r2SCAN+rVV10 gives the band of the Mo-Cl stretch of Cl bonded to Mo (mixed with the skeletal bend at Mo bonded to three Cl and two O; one mode per cell) at the reacting site before the step O-MoOCl3* + H2S → O-MoOCl2(SH)* + HCl (earlier: MoOCl4 binds at O-H and loses Cl as HCl) on (101)-oriented alpha-cristobalite SiO2 with 4.9 Q3 Si-OH surface sites per nm² (lateral cell size 1.6 nm²) a mean internuclear distance r of the bonds taking part in the stretch of 2.322 angstrom and a bond-projected interatomic force constant in Cartesian coordinates of 9.1 eV/Å².

DD-r2SCAN predicts that a complex of tin-site zinc and a hydrogen interstitial in rutile SnO2 (lowest-energy configuration for each charge state) (remark: not checked against measurements) has a lowest eigenvalue of the elastic dipole tensor in charge state -1, with the Fermi level at the VBM (positive for lattice expansion) of 0.6 eV, a second-largest principal value of the elastic dipole tensor Pij at q = -1 with the Fermi level at the valence band edge (positive sign for expansion) of 3.9 eV and a largest eigenvalue of the defect force-dipole tensor at charge -1, with the Fermi level at the valence band edge (positive when the defect expands the lattice) of 6.8 eV.